DFT results

GGA-PBEsol predicts that UFeSn (P-62m) (remark: doubtful) has a crystallographic density D_x of 12.45 g/cc, an average nearest-neighbour interatomic distance of 2.717 Å, a cell length a of 6.968 Å, a length of lattice vector c of 3.925 Å and a mean bond length between the Sn site and its 6 nearest neighbours of 2.774 Å.

r2SCAN+rVV10 gives PtMo2Se2Te4 (P-6m2) (+2% biaxial strain in the (0001) plane, other dimensions held) an average nearest-neighbour interatomic distance of 2.679 Å, a shortest center-to-vertex distance in the Te coordination polyhedron of 2.742 Å and a distance from Te to its farthest first-shell neighbor of 2.742 Å.

SevenNet-0 (machine-learned potential) predicts that Pt7In3 (C2/m) (-1.6% uniaxial strain along [010]) has a V/N of 17.0 Å^3/atom.

M06 gives monoclinic InSeS (P21/c) a calculated band-gap energy of 2.62 eV.